Q: What does r²SCAN give for a neutral Ca vacancy in Al₆Ca₂O₁₁ [P4₂/mnm, no. 136] (in the calcium-rich limit)?
A: The formation enthalpy is 8.3 eV.

Task: estimate the r²SCAN result for a neutral O vacancy in CuMoO4-III [P-1] (O-rich).
Answer: formation enthalpy 2.6 eV

Task: estimate the r2SCAN+rVV10 result for a neutral Se vacancy in příbramite (CuSbSe₂) (in the selenium-rich limit).
Answer: formation enthalpy 1.9 eV

Q: What does r²SCAN give for a neutral O vacancy in Ac₄As₄O₁₃ [P1, no. 1] (in the oxygen-rich limit)?
A: The formation enthalpy is 2.4 eV.

Task: estimate the r²SCAN result for a neutral O vacancy in spinel Ga₂ZnO₄ [Fd3̄m, no. 227] (in the oxygen-rich limit).
Answer: formation enthalpy 5.4 eV

Task: estimate the r2SCAN+rVV10 result for a neutral Cd vacancy in CdLiCsS₂ [I4̄m2, no. 119] (in the cadmium-rich limit).
Answer: formation enthalpy 3.5 eV

Q: What does r²SCAN give for a neutral O vacancy in benitoite-type SnBaSi₃O₉ (in the oxygen-rich limit)?
A: The formation enthalpy is 5.3 eV.

Task: estimate the r²SCAN result for a neutral Ag vacancy in HfAg₂S₃ [Cmce, no. 64] (in the silver-rich limit).
Answer: formation enthalpy 0.3 eV